First-principles data

[LDA] Cu3Au-type PtCu3, ε_[001] = -1.2%, uniaxial (remark: doubtful): stress along the uniaxial loading direction (positive for tension) = -1.156 GPa
[PBEsol] Li3Au in Fm-3m, -1.5% uniaxial strain along [001]: stress along the uniaxial loading direction (positive for tension) = -0.130 GPa